Q: What does r²SCAN with a full core hole give for an O atom (neighbours Zn at 1.87 Å (which has 4 O), In at 2.03 Å (4 O), In at 2.08 Å (5 O)) in amorphous InGaZnO4 of low density (5.53 g/cm³) (defect-free, quenched sample 6, 1 eV broadening, energy scale calibrated to ZnO's measured peak) (remark: such values missed their lab check; a learned potential made the glass)?
A: The onset of the O K-edge absorption (where the cross-section reaches 0.25 Mb) is 531.47 eV, the centroid of the O K-edge absorption (over 528 to 548 eV) is 538.48 eV, the peak energy of the O K-edge absorption (1st of 4 peaks) is 533.4 eV, the peak energy of the O K-edge absorption (2nd of 4 peaks) is 537.7 eV, the peak energy of the O K-edge absorption (3rd of 4 peaks) is 541.1 eV and the peak energy of the O K-edge absorption (4th of 4 peaks) is 543.9 eV.

Q: What does r²SCAN with a full core hole give for an O atom (neighbours Ga at 1.85 Å (which has 4 O), Ga at 1.89 Å (4 O), Ga at 1.98 Å (3 O); 3.07 Å from the defect) at an O vacancy (charge 0; the missing O was bonded to 1 Ga and 3 Zn; nearest metals Zn at 1.6 Å, Ga at 1.6 Å, Zn at 1.8 Å, Ga at 3.0 Å and Zn at 3.0 Å) in amorphous Ga-Zn oxide (Ga:Zn = 1:1) (1 eV broadening, energy scale calibrated to ZnO's measured peak) (remark: such values missed their lab check; a learned potential made the glass)?
A: The onset of the O K-edge absorption (where the cross-section reaches 0.25 Mb) is 532.68 eV, the centroid of the O K-edge absorption (over 528 to 548 eV) is 538.68 eV, the peak energy of the O K-edge absorption (1st of 2 peaks) is 535.5 eV and the peak energy of the O K-edge absorption (2nd of 2 peaks) is 537.5 eV.